DFT results

MnKSb (P4/nmm, #129); r2SCAN+rVV10; avg. Bader charge (K) 0.74 e; avg. Bader charge (Mn) 0.68 e; avg. Bader charge (Sb) -1.42 e